compound; case; functional; remark; O 1s core-electron binding energy (CEBE) from the adsorbate-free substrate's vacuum level on a scale anchored to one measured line [eV]; O 1s CLS relative to the substrate component [eV]
(101) surface of α-cristobalite SiO2 with a single-silanol density of 4.9 nm⁻²; "O atom (in C9H17HfN2O3; bonded to O and C; accepting an H bond from O) of the adsorbed product of the step O-Hf(C5H5)(NMe2)2* + O3 → O-Hf(NMe2)2(C5H5O3)* (earlier: HfCp(NMe2)3 binds at O-H and loses NMe2 as HNMe2), surface coverage 0.61 nm⁻²"; PBEsol ΔSCF on r2SCAN+rVV10 geometries; "its lab check passed, but had no case like this; the product may have lower forms; less sure, as electrons probably drifted into a level that the hole pulls down"; 539.21; 1.26